Computed values

Compound & Space group & Method & Result \\
\hline
Ru2Ir & P-3m1 & PET-OMAD-S (machine-learned potential) & cell volume per atom 13.6 Å^3/atom \\
Zr3HfN4 & Cmmm & PBEsol & min. optical phonon freq. at Γ (imag. as negative) 135.5 1/cm; EPC constant λ 0.693; electron mean free path at 300 K 5.838 nm \\